ordered Zn0.25Cd0.75As2 in P-3m1, trigonal
functional: HSE06
calculated bandgap energy: 0.00 eV

HfCrAs2 in P-3m1, trigonal, +2% equibiaxial strain in (0001)
functional: HSE06
calculated bandgap energy: 0.00 eV

SnAl2CdO6 in P-3m1, trigonal
functional: HSEsol
calculated bandgap energy: 0.44 eV

SnAuNiPd in I-4m2, tetragonal
functional: HSE06
calculated bandgap energy: 0.00 eV

ordered Ba0.5Ca0.5Zn0.5Cd0.5 in F-43m, cubic, in the unit cell of BaCaZnIn
functional: HSE06
calculated bandgap energy: 0.00 eV

In3B2As4Sb in R3m, on the lattice of Ga3B2As4Sb
functional: HSEsol
calculated bandgap energy: 0.00 eV

Al2Ru3W in P4/mmm, tetragonal, +1% equibiaxial strain in (100)
functional: HISS
calculated bandgap energy: 0.00 eV

AuRbH2I4 in I222, orthorhombic
functional: LDA
calculated bandgap energy: 2.21 eV

CSi2 in P2/m, monoclinic
functional: LDA
calculated bandgap energy: 0.00 eV

BSe in R3m, on the lattice of BS
functional: rev-vdW-DF2
remark: doubtful: two programs disagree under rev-vdW-DF2
calculated bandgap energy: 1.50 eV

W2MoN6 in C222, orthorhombic, at 1 GPa
functional: PBEsol
calculated bandgap energy: 0.68 eV

SeTe2 in P1, +1% biaxial strain in the (001) plane, other dimensions held
functional: HSE06+D3
calculated bandgap energy: 1.12 eV